titanium nickel germanide (TiNiGe) in #160 | DFT (r2SCAN) | net magnetic moment μ 0.00 μB/atom
zirconium niobium nitride (ZrNb2N2) in #194 | DFT (r2SCAN) | bulk modulus B_0 259 GPa
magnesium chromium hydride (Mg2CrH8) in #121 | DFT (r2SCAN) | V/N 7.5 Å³/atom
ZnNiFeGaO5 in Pm | r²SCAN+U | rigidity modulus 57 GPa | E 152 GPa
lanthanum nickel technetium oxide (La2NiTcO6) in #14 | DFT (r2SCAN) | rigidity modulus 72 GPa | E 190 GPa
TiIr2O6 in P21/c | DFT (r2SCAN) | ρ_calc 9.24 g/cm^3 | ΔE vs. competing phases 14 meV/atom | cohesive energy per atom 5.73 eV/atom | DOS(E_F) 0.34 per eV per atom
YFe3Co2 in P6/mmm | DFT (r2SCAN) | ρ_calc 7.14 g/cm^3 | ΔE vs. competing phases 70 meV/atom | cohesive energy per atom 4.68 eV/atom | DOS(E_F) 0.57 per eV per atom
Mg3O2S in #63 | r²SCAN+rVV10 | net magnetic moment μ 0.00 μB/atom
intermetallic MnAl2 in #15, (130) slab | DFT (r2SCAN) | work function φ 4.31 eV
intermetallic Fe3Sn7 in #229 | DFT (r2SCAN) | maximum on-site magnetic moment 2.57 μB | μ_0M_s 0.00 T | absolute value of the spin polarization at E_F 0.00 % | magnetic energy difference ΔE = E_other − E_FM (lowest-energy other order) -29.7 meV per magnetic atom
Hf2Si3Bi2 in #1 | r²SCAN+rVV10 | calculated band gap 0.00 eV
lithium cadmium gallium telluride (LiCdGaTe3) in #20 | hybrid DFT (HSE06) | net magnetic moment μ 0.00 μB/atom
intermetallic TaAu2 in #139 | DFT (r2SCAN) | net magnetic moment μ 0.00 μB/atom
strontium manganese platinum telluride (SrMn2PtTe6) in #1 | DFT (r2SCAN) | V/N 31.4 Å³/atom
scandium fluoride (ScF3) in #17 | DFT (r2SCAN) | rigidity modulus 44 GPa | E 114 GPa
Sc7Si3 in R-3 | DFT (r2SCAN) | enthalpy of formation -0.61 eV/atom